First-principles data

r2SCAN meta-GGA gives Si on As's site next to interstitial Li in zinc-blende GaAs (space group F-43m) (charge 0, C3v symmetry, local vibrational mode: the 3rd highest of 4, shared by the defect's Si and Li, 2-fold degenerate) a share of the mode's kinetic energy (on the defect's Si) of 0.61, a share of the mode's kinetic energy (on the defect's Li) of 0.17, a share of the mode's kinetic energy (on a Ga 2.41 Å from the defect's Si, the highest in share of 3 such) of 0.06, a share of the mode's kinetic energy (on a Ga 2.41 Å from the defect's Si, the 2nd highest in share of 3 such) of 0.06 and a share of the mode's kinetic energy (on a Ga 2.41 Å from the defect's Si, the 3rd highest in share of 3 such) of 0.05.
r2SCAN meta-GGA predicts that B_Ga–Fe_Ga in wurtzite GaN (space group P63mc) (charge 0, C1 symmetry, local vibrational mode: the 5th highest of 7, in a phonon gap) has a share of the mode's kinetic energy (on the defect's B) of 0.22, a share of the mode's kinetic energy (on an N 1.65 Å from the defect's B) of 0.20, a share of the mode's kinetic energy (on an N 1.66 Å from the defect's B) of 0.16, a share of the mode's kinetic energy (on an N 1.67 Å from the defect's B) of 0.13, a share of the mode's kinetic energy (on an N 1.68 Å from the defect's B) of 0.10 and a share of the mode's kinetic energy (on a nearby Fe) of 0.04.